Computed values

r2SCAN gives Mn substituting for Ru in RuPd7 [Fm-3m] (1 in 4) a density of electronic states g(E) within roughly 0.4 eV on either side of the Fermi level of 1.491 states/eV per atom, a degree of spin polarisation around E_F of -5.83 % and a maximum local spin moment of 4.192 μ_B. PET-OMat-S (machine-learned potential) predicts that Pt substituting for Au in TiAu2Al [Fm-3m] (1 in 16) has a substitutional energy of -0.95 eV. LDA gives Cu2GeSe3 [Cmc21] a calculated HOMO-LUMO gap of 0.053 eV. LDA predicts that the (110) surface of ZrAu2 [I4/mmm, tetragonal] (t_film = 7.5 Å) has a density of electronic states g(E) within roughly 0.2 eV on either side of the Fermi level of 0.652 states/eV per atom. rev-vdW-DF2 predicts that the (010) surface of Zr2ZnSi [Amm2, orthorhombic] (t_film = 9.5 Å) has a density of electronic states g(E) within roughly 0.2 eV on either side of the Fermi level of 0.877 states/eV per atom. HSE12s gives the (100) surface of V2In [I4/mmm, tetragonal] (t_film = 6.3 Å) a workfunction of 3.47 eV. PBEsol gives a neutral Mn-on-Si antisite (5-fold site) in LaYMn4Si4 [P4/mmm] (30-atom cell) (remark: doubtful) a density of electronic states g(E) within roughly 0.4 eV on either side of the Fermi level of 0.754 states/eV per atom, a degree of spin polarisation around E_F of -14.55 %, a total magnetic moment per cell of 17.05 μ_B and a maximum local spin moment of 1.796 μ_B. HSE06+D3 predicts that an ultrathin sheet of MgGeO3 [P21/m, monoclinic] (1L) has an ionisation energy of 9.16 eV. PBEsol gives Sc4AsPSe2 [P2/m, monoclinic] a density of electronic states g(E) within roughly 0.4 eV on either side of the Fermi level of 0.391 states/eV per atom and a formation energy referenced to the R-3m phases of Sc2AsSe and Sc2PSe of 2.276 meV/atom. PBEsol gives Ca3CrN3 [Cmcm, orthorhombic] (remark: doubtful: differences from other cells or methods may come from unequal k-meshes, smearings or other settings) a maximum local spin moment of 0.512 μ_B. LDA gives the (100) surface of ScAsS [P4/nmm, tetragonal] (t_film = 10.9 Å) an EA of 4.70 eV. LDA predicts that substitutional Pb in W [Im-3m, cubic] (1 of 54 replaced) (remark: doubtful: it includes the strain energy of another functional's geometry) has a substitutional energy of 2.94 eV.